Simulation summary

table salt, cell parameters taken from AgCl by PBEsol -> isotropic shear modulus μ (Hill approximation) 18.75 GPa, isotropic Young's modulus in the Voigt–Reuss–Hill (VRH) scheme 48.36 GPa, C11 84.32 GPa, C12 15.25 GPa, C44 12.15 GPa; vs measured: unstrained NaCl (Fm-3m): shear modulus 14.8 GPa, Young's modulus 42 GPa (single crystal, whisker, along its axis); unstrained NaCl (cubic, Fm-3m): C12 12.8 GPa (single crystal, 298 K, adiabatic); unstrained NaCl (rock salt, Fm-3m): C11 49 GPa; unstrained NaCl (rock-salt, Fm-3m): C44 12.6 GPa (single crystal, 293 K)
rhombohedral ordered GeS0.4Se0.6 (R-3m) by PET-OMat-S (machine-learned potential) -> isotropic shear modulus μ (Hill approximation) 32.84 GPa, isotropic Young's modulus in the Voigt–Reuss–Hill (VRH) scheme 82.35 GPa, C11 97.95 GPa, C12 31.13 GPa, C13 40.58 GPa, C33 81.42 GPa
tetragonal ordered Ge0.125Si0.875 (I-42m) by r2SCAN -> isotropic shear modulus μ (Hill approximation) 67.95 GPa, isotropic Young's modulus in the Voigt–Reuss–Hill (VRH) scheme 164.5 GPa, C11 164.3 GPa, C12 60.03 GPa, C13 60.02 GPa
In3Al2GaSb3As3 (Cm) by PET-MAD-S 1.6 (machine-learned potential) -> isotropic shear modulus μ (Hill approximation) 25.51 GPa, isotropic Young's modulus in the Voigt–Reuss–Hill (VRH) scheme 65.68 GPa, Poisson's ratio (Voigt–Reuss–Hill average) 0.287, empirically estimated Vickers hardness 3.853 GPa, v_L (polycrystal) 4.090 km/s, transverse elastic wave velocity in the polycrystal 2.235 km/s
tetragonal ordered Sn0.75Si0.25 (P-4m2) by PBEsol -> isotropic shear modulus μ (Hill approximation) 26.84 GPa, isotropic Young's modulus in the Voigt–Reuss–Hill (VRH) scheme 68.27 GPa, C11 88.37 GPa, C12 24.44 GPa, C13 36.48 GPa, C33 77.24 GPa
rhombohedral C1 Hf5 P4 (R-3m) by MACE-MPA-0 (machine-learned potential) -> isotropic shear modulus μ (Hill approximation) 82.05 GPa, isotropic Young's modulus in the Voigt–Reuss–Hill (VRH) scheme 205.8 GPa, C11 260.1 GPa, C12 77.10 GPa, C13 99.70 GPa, C33 190.4 GPa
trigonal ordered Sn0.5Si0.5O2 (P-3m1) by MACE-MPA-0 (machine-learned potential) -> isotropic shear modulus μ (Hill approximation) 14.28 GPa, isotropic Young's modulus in the Voigt–Reuss–Hill (VRH) scheme 40.69 GPa, C11 114.9 GPa, C12 62.88 GPa, C13 69.98 GPa, C33 208.4 GPa
wurtzite indium(III) arsenide by optB88-vdW (remark: doubtful) -> isotropic shear modulus μ (Hill approximation) 22.14 GPa, isotropic Young's modulus in the Voigt–Reuss–Hill (VRH) scheme 57.59 GPa, C11 79.64 GPa, C12 38.20 GPa, C13 25.29 GPa, C33 96.46 GPa; vs measured: InAs (F-43m): Young's modulus 74 GPa; InAs (zincblende, F-43m): shear modulus 31.4 GPa (isotropic polycrystal average)
rhombohedral ordered ScIn0.5Ga0.5S3 (R3) by MACE-MPA-0 (machine-learned potential) -> isotropic shear modulus μ (Hill approximation) 27.51 GPa, isotropic Young's modulus in the Voigt–Reuss–Hill (VRH) scheme 74.04 GPa, C11 123.2 GPa, C12 70.23 GPa, C13 53.90 GPa, C33 119.0 GPa
hexagonal Cd5 Pd5 Sr2 (P-6m2) by PET-OMAD-S (machine-learned potential) -> isotropic shear modulus μ (Hill approximation) 34.22 GPa, isotropic Young's modulus in the Voigt–Reuss–Hill (VRH) scheme 90.04 GPa, C11 118.8 GPa, C12 53.84 GPa, C13 59.40 GPa, C33 157.0 GPa
trigonal As2 C1 Nb1 Ti2 (P3m1) by SevenNet-l3i5 (machine-learned potential) -> isotropic shear modulus μ (Hill approximation) 55.83 GPa, isotropic Young's modulus in the Voigt–Reuss–Hill (VRH) scheme 148.4 GPa, C11 205.7 GPa, C12 90.52 GPa, C13 125.1 GPa, C33 217.6 GPa
tetragonal Co1 Fe6 Ni1 (P4/mmm) by EAM (force field) -> isotropic shear modulus μ (Hill approximation) 69.35 GPa, isotropic Young's modulus in the Voigt–Reuss–Hill (VRH) scheme 183.1 GPa, C11 300.1 GPa, C12 63.67 GPa, C13 147.9 GPa, C33 206.1 GPa
trigonal Bi1 Ge1 Mg1 N1 (P3m1) by MACE-MPA-0 (machine-learned potential) -> isotropic shear modulus μ (Hill approximation) 11.21 GPa, isotropic Young's modulus in the Voigt–Reuss–Hill (VRH) scheme 30.27 GPa, C11 58.96 GPa, C12 29.46 GPa, C13 19.99 GPa, C33 49.31 GPa
orthorhombic Fe2 Ni2 Pd3 Rh1 (Pmmm) by MACE-MPA-0 (machine-learned potential) -> isotropic shear modulus μ (Hill approximation) 82.18 GPa, isotropic Young's modulus in the Voigt–Reuss–Hill (VRH) scheme 213.8 GPa
tetragonal Hf1 Ni1 Si2 (P4/mmm) by PET-OMat-S (machine-learned potential) -> isotropic shear modulus μ (Hill approximation) 54.01 GPa, isotropic Young's modulus in the Voigt–Reuss–Hill (VRH) scheme 142.8 GPa, C11 182.1 GPa, C12 117.5 GPa, C13 96.49 GPa, C33 222.1 GPa
zinc-blende ZnSe (F-43m) by r2SCAN+D4 -> isotropic shear modulus μ (Hill approximation) 27.70 GPa, isotropic Young's modulus in the Voigt–Reuss–Hill (VRH) scheme 73.03 GPa, C11 90.76 GPa, C12 55.16 GPa, C44 37.26 GPa; vs measured: shear modulus 29.1 GPa, Young's modulus 67 GPa (polycrystal, standard CVD), C11 89.5 GPa (zinc blende), C12 50.2 GPa (cubic, single crystal, 298 K), C44 44.05 GPa (cubic, single crystal, 298 K, constant E)
LiAg2Ge (Fm-3m), on the lattice of LiPd2Ge by SevenNet-l3i5 (machine-learned potential) -> isotropic shear modulus μ (Hill approximation) 29.71 GPa, isotropic Young's modulus in the Voigt–Reuss–Hill (VRH) scheme 84.48 GPa, C11 188.6 GPa, C12 175.6 GPa, C44 70.74 GPa, Poisson's ratio (Voigt–Reuss–Hill average) 0.422
orthorhombic copper indium sulfide (Pmn2_1) by PBE -> isotropic shear modulus μ (Hill approximation) 23.16 GPa, isotropic Young's modulus in the Voigt–Reuss–Hill (VRH) scheme 61.53 GPa, Poisson's ratio (Voigt–Reuss–Hill average) 0.329, v_L (polycrystal) 4.452 km/s, transverse elastic wave velocity in the polycrystal 2.250 km/s, Debye temperature from elastic constants 268.0 K; vs measured: CuInS2 (chalcopyrite, I-42d): Debye temperature 273 K (low-temperature limit, T to 0 K)
NbW (Pm-3m) by PET-OMat-S (machine-learned potential) -> isotropic shear modulus μ (Hill approximation) 56.06 GPa, isotropic Young's modulus in the Voigt–Reuss–Hill (VRH) scheme 155.4 GPa, C11 334.1 GPa, C12 172.7 GPa, C44 43.76 GPa, Poisson's ratio (Voigt–Reuss–Hill average) 0.386
orthorhombic ordered Sc0.5In0.5N (Pmn2_1) by MACE-MPA-0 (machine-learned potential) -> isotropic shear modulus μ (Hill approximation) 43.43 GPa, isotropic Young's modulus in the Voigt–Reuss–Hill (VRH) scheme 116.4 GPa, Poisson's ratio (Voigt–Reuss–Hill average) 0.340, v_L (polycrystal) 5.955 km/s, transverse elastic wave velocity in the polycrystal 2.931 km/s, Debye temperature from elastic constants 393.6 K
rhombohedral Bi1 F4 K1 (R-3m) by LDA -> isotropic shear modulus μ (Hill approximation) 25.05 GPa, isotropic Young's modulus in the Voigt–Reuss–Hill (VRH) scheme 65.59 GPa, C11 116.2 GPa, C12 57.90 GPa, C13 35.62 GPa
rhombohedral Al1 In1 O3 (R-3) by MACE-MPA-0+D3(BJ) (machine-learned potential) -> isotropic shear modulus μ (Hill approximation) 91.37 GPa, isotropic Young's modulus in the Voigt–Reuss–Hill (VRH) scheme 237.4 GPa, C11 340.7 GPa, C12 145.4 GPa, C13 118.3 GPa, C33 329.2 GPa
hexagonal Mo2 N3 W1 (P-6m2) by PET-OMat-S (machine-learned potential) -> isotropic shear modulus μ (Hill approximation) 130.9 GPa, isotropic Young's modulus in the Voigt–Reuss–Hill (VRH) scheme 349.3 GPa, C11 555.6 GPa, C12 200.1 GPa, C13 263.2 GPa, C33 594.9 GPa
PtPb2 (I4/mcm) by PET-OMat-S (machine-learned potential) -> isotropic shear modulus μ (Hill approximation) 12.73 GPa, isotropic Young's modulus in the Voigt–Reuss–Hill (VRH) scheme 35.82 GPa, C11 90.52 GPa, C12 59.16 GPa, C13 47.99 GPa, C33 87.18 GPa
monoclinic ordered HgSe0.4Te0.6 (Cm) by Stillinger-Weber (force field) -> isotropic shear modulus μ (Hill approximation) 15.70 GPa, isotropic Young's modulus in the Voigt–Reuss–Hill (VRH) scheme 42.25 GPa
In3Ga2AlN6 (P3m1) by GFN1-xTB (tight binding) -> isotropic shear modulus μ (Hill approximation) 36.56 GPa, isotropic Young's modulus in the Voigt–Reuss–Hill (VRH) scheme 96.17 GPa, C11 135.9 GPa, C12 60.03 GPa, C13 56.04 GPa, C33 167.7 GPa
orthorhombic aluminum oxide (Fdd2) by PBE -> isotropic shear modulus μ (Hill approximation) 114.8 GPa, isotropic Young's modulus in the Voigt–Reuss–Hill (VRH) scheme 287.0 GPa; vs measured: Al2O3 (phase not stated): Young's modulus 400 GPa (fiber); Al2O3 (α, R-3c): shear modulus 152 GPa (99.5% purity commercial ceramic)
monoclinic Cd1 Ga2 Li1 (P2/m) by MACE-MPA-0 (machine-learned potential) -> isotropic shear modulus μ (Hill approximation) 5.54 GPa, isotropic Young's modulus in the Voigt–Reuss–Hill (VRH) scheme 15.84 GPa, Poisson's ratio (Voigt–Reuss–Hill average) 0.428, v_L (polycrystal) 2.755 km/s, transverse elastic wave velocity in the polycrystal 0.977 km/s, Debye temperature from elastic constants 125.0 K
hexagonal B2 N1 P1 (P-6m2) by GFN1-xTB (tight binding) (remark: doubtful: it relaxed to a cell whose proportions differ from the given one's by over 8%) -> isotropic shear modulus μ (Hill approximation) 18.17 GPa, isotropic Young's modulus in the Voigt–Reuss–Hill (VRH) scheme 51.60 GPa, C11 402.7 GPa, C12 392.1 GPa, C13 12.03 GPa, C33 30.93 GPa
monoclinic Al4 Ni3 Pt1 (Pm) by PET-OMat-S (machine-learned potential) -> isotropic shear modulus μ (Hill approximation) 60.91 GPa, isotropic Young's modulus in the Voigt–Reuss–Hill (VRH) scheme 161.4 GPa
rhombohedral ordered Hg0.5Zn0.5Se (R3m) by PBE+D3(BJ) (remark: doubtful) -> isotropic shear modulus μ (Hill approximation) 17.42 GPa, isotropic Young's modulus in the Voigt–Reuss–Hill (VRH) scheme 47.23 GPa, C11 78.09 GPa, C12 40.69 GPa, C13 38.69 GPa, C33 99.23 GPa
rhombohedral Bi1 In3 O6 (R3) by SevenNet-0+D3(BJ) (machine-learned potential) -> isotropic shear modulus μ (Hill approximation) 46.77 GPa, isotropic Young's modulus in the Voigt–Reuss–Hill (VRH) scheme 125.8 GPa, C11 232.4 GPa, C12 137.1 GPa, C13 97.22 GPa, C33 148.6 GPa